First-principles data

With GGA-PBEsol, we obtain for a neutral vacant C site (Va$_\text{C}$) in C$_2$Zr$_3$ (#166) (35-atom cell, C-rich) a formation energy of 2.47 eV. Calculations on a neutral Te vacancy in Y4GaTeSe2 (P2/m) (32-atom cell, from the pure elements) with r²SCAN yield a formation energy of 3.81 eV. Calculations on neutral interstitial Sr (Sr$_\text{i}$) in In$_3$Mg$_5$Sr$_2$ (#115) (30-atom cell, from the pure elements) with PET-OMat-S (machine-learned potential) yield a formation energy of 0.12 eV. Calculations on the (11$\bar{2}$0) Co$_7$Ir surface (#166) (3.8 Å film) with GGA-PBEsol yield a mean distance to the nearest neighbour of 2.311 Å, a distance between the film's outermost nuclei of 2.504 Å and a shortest distance between two atoms of 2.214 Å.